1. Au atom occupying an Pd site in amorphous Pd<sub>80</sub>Si<sub>20</sub>, averaged over sites: RPBE on r²SCAN geometries (remark: not checked against measurements; a learned potential made the glass; sites were chosen for an easy hop of the host's atom) binding energy to a neighbouring Pd vacancy (positive if they attract) 0.04 eV, barrier to hop into a neighbouring Pd vacancy 0.22 eV